crystal & space group & system & method & remark & result & measured \\
\hline
Ir_Mo in free-standing monolayer 2H-MoSe$_{2}$ & - & - & dielectric-dependent range-separated hybrid r2SCAN & such values missed their lab check & transition level ε(2+/1+) measured from the VBM 0.11 eV; transition level ε(2+/1+) measured down from the CBM 2.32 eV; ε(+2/+1) vs. vacuum -5.87 eV; transition level ε(1+/0) measured from the VBM 1.05 eV; donor ionization energy (1+/0) 1.39 eV; ε(+1/0) vs. vacuum -4.94 eV & - \\
2H-MoS2 & P63/mmc & Au on Mo's site & DD-RSH-CAM & spin-orbit coupling matters here, and is left out; less sure for a partly filled d or f shell; a charge may not be stable; a lower state may be missing & transition level ε(1-/2-) measured from the VBM 1.27 eV; transition level ε(1-/2-) measured down from the CBM 0.19 eV & - \\
ZnInGaO4 & R3m & Re on Zn's site & hybrid DFT (HSE06) & spin-orbit coupling matters here, and is left out; less sure for a partly filled d or f shell; the host's gap may be too narrow & transition level ε(4+/3+) measured from the VBM 0.96 eV; transition level ε(4+/3+) measured down from the CBM 2.08 eV; transition level ε(3+/2+) measured from the VBM 2.49 eV; transition level ε(3+/2+) measured down from the CBM 0.54 eV & - \\
t-HfO$_{2}$ & - & Fe at an interstitial site & r2SCAN with HSE06 band edges & a lower state may be missing; less sure for a partly filled d or f shell; the host's gap may be too narrow & transition level ε(1+/0) measured from the VBM 4.99 eV; donor ionization energy (1+/0) 1.38 eV & - \\
Si & - & substitutional Ta, spin magnetic moments of 0 and 1 μB in charge states +1 and 0, respectively & hybrid DFT (HSE06) & - & transition level ε(1+/0) measured from the VBM 0.35 eV; donor ionization energy (1+/0) 0.79 eV & Si (Fd-3m): defect level above the valence band 0.58 eV (for Ta, donor), defect level below the conduction band 0.43 eV (for Ta, donor) \\
β-Ga2O3 & C2/m & Cl on O's site next to N on O's site, in its lowest form at each charge & hybrid DFT (HSE06) & the pair may not be bound; its two charges lie on unlike sites or axes; not checked against measurements & transition level ε(2+/1+) measured from the VBM 1.32 eV; dε(+2/+1)/dP, referenced to the VBM -16 meV/GPa; d[E$_{C}$ − ε(+2/+1)]/dP 62 meV/GPa & - \\
Ge & - & substitutional Mn, spin magnetic moments of 3 and 4 μB in charge states 0 and -1, respectively & hybrid DFT (HSE06) & may be a broken-symmetry spin state & acceptor ionization energy (0/1-) 0.19 eV; transition level ε(0/1-) measured down from the CBM 0.60 eV & Ge (Fd-3m): defect level above the valence band 0.42 eV (for Mn, acceptor, one of two levels), defect level below the conduction band 0.35 eV (for Mn, acceptor) \\
an adatom of Sb on free-standing monolayer InSe & - & - & r2SCAN+rVV10+SOC & such values missed their lab check & transition level ε(2+/1+) measured from the VBM -0.41 eV; transition level ε(2+/1+) measured down from the CBM 2.45 eV; ε(+2/+1) vs. vacuum -6.65 eV; transition level ε(1+/0) measured from the VBM 1.04 eV; donor ionization energy (1+/0) 1.00 eV; ε(+1/0) vs. vacuum -5.20 eV & - \\